Computed values

| Formula | Space group | System | Functional | Remark | Result |
|---|---|---|---|---|---|
| Y2FeAl4Ga2 | I4/mmm | - | hybrid DFT (HSE06) | - | calculated electronic band gap 0.0 eV |
| Nb4InGaB2 | P-6m2 | Cd substituting for In, 1 in 4 | optB88-vdW | doubtful: it includes the strain energy of another functional's geometry | ΔE_sub 0.6 eV |
| strontium aluminum bismuth oxide (Sr2AlBiO6) | I4/m, tetragonal | (100) facet, 8.3 Å slab | DFT-PBEsol | - | electron affinity 5.6 eV |
| Ca6AuAg | I4/mmm | (100) surface, 13.0 Å film | hybrid DFT (HSE06) | doubtful: it includes the strain energy of another functional's geometry | γ_surf 0.5 J/m^2 |
| intermetallic CoPtCu4(10-10) surface | P-3m1, trigonal | 9.0 Å slab | DFT (r2SCAN) | - | electron work function 4.7 eV |
| LaAsS | Pnma, orthorhombic | phosphorus substituting for sulfur, on 1 of 8 sublattice sites | N12 | doubtful: the moment doesn't fit the electron count, so bands are partly filled on this k-mesh | calculated gap between the highest occupied and lowest unoccupied levels 0.000 eV |
| yttrium zirconium boride (YZrB4) | P6/mmm, hexagonal | (11-20) facet, 9.6 Å slab | DFT-PBEsol | - | electron work function 3.4 eV |
| yttrium gold silicide (Y2AuSi2) | P4/mbm, tetragonal | (100) facet, 13.6 Å slab | DFT (r2SCAN) | - | mean NN distance 2.666 Å; slab thickness between the outermost nuclei 12.53 Å; min. internuclear distance 2.401 Å |
| magnesium aluminum gallium telluride (Mg2Al3GaTe8) | C2, monoclinic | - | MACE-MPA-0+D3(BJ) (machine-learned potential) | - | bulk modulus B 36 GPa |
| sodium aluminum selenide (NaAlSe2) | I-42d, tetragonal | neutral aluminum-on-sodium antisite, pure-element reservoirs, 32-atom supercell | DFT (LDA) | doubtful: it includes the strain energy of another functional's geometry | defect formation enthalpy ΔHf 2.8 eV |
| scandium zinc aluminum oxide (ScZn3AlO6) | R3m, rhombohedral | neutral missing oxygen atom (site 2 of 6), 33-atom supercell | optB88-vdW | - | calculated largest Eg near the Fermi energy 2.678 eV; calculated gap between the highest occupied and lowest unoccupied levels 2.678 eV |
| Cu4Zn2Sn2SeS7 | P1, triclinic | near configuration | hybrid DFT (HSE06) | doubtful: the reference from which the result counts may be unsound | defect–defect interaction energy (negative if attractive) -0.032 eV |
| potassium lithium bismuth oxide (KLi6BiO6) | R-3m, rhombohedral | antimony substituting for bismuth, on 1 of 4 sublattice sites | hybrid DFT (HSE06) | - | calculated largest Eg near the Fermi energy 3.383 eV; calculated gap between the highest occupied and lowest unoccupied levels 3.383 eV |
| cesium rubidium copper antimonide (Cs4RbCuSb2) | R-3m, rhombohedral | - | SevenNet-0 (machine-learned potential) | - | Debye temperature from elastic constants 119.0 K |
| SrPt2Cd4 | P42/mnm | neutral Sr-on-Pt antisite, 28-atom cell | r2SCAN+SOC | - | density of states N(E) averaged over approximately EF ± 0.4 eV 0.365 states/eV per atom |
| strontium ruthenium iron oxide (SrRuFeO6) | P312, trigonal | manganese substituting for iron, on 1 of 6 sublattice sites | r2SCAN+rVV10 | - | ΔE_sub -1.7 eV |
| Ga4Te2SeS | - | neutral Ga vacancy (site 5 of 8) in a sheet, 32-atom cell, from the pure elements | SevenNet-l3i5 (machine-learned potential) | - | defect formation enthalpy ΔHf 1.6 eV |
| Mg8RuRh3Ir2Au2 | Pm | - | PET-OMAD-S (machine-learned potential) | - | transverse elastic wave velocity in the polycrystal 2.550 km/s; Debye temperature from elastic constants 342.8 K |
| strontium tin oxide (Sr3Sn2O7) | Cmcm, orthorhombic | arsenic substituting for oxygen (site 1 of 4), on 1 of 28 sublattice sites | DFT (r2SCAN) | - | ΔE_sub 7.4 eV |
| intermetallic Ru3Ir2NiAl2(110) surface | P4/mmm, tetragonal | 7.7 Å slab | DFT (r2SCAN) | - | γ_surf 2.7 J/m^2 |
| intermetallic TaNi(001) surface | P4/nmm, tetragonal | 17.3 Å slab | WC | - | electron work function 3.8 eV |
| KPO2H2 | C2/c, monoclinic | neutral missing oxygen atom, pure-element reservoirs, 24-atom supercell | DFT-PBEsol | - | defect formation enthalpy ΔHf 4.1 eV |
| Zr3GeO8 | I-42m, tetragonal | - | r2SCAN50 | - | calculated largest Eg near the Fermi energy 9.266 eV; calculated gap between the highest occupied and lowest unoccupied levels 9.266 eV |
| intermetallic Ag4Cu(001) surface | P4/nmm, tetragonal | 19.1 Å slab | DFT-PBEsol | - | electron work function 4.4 eV |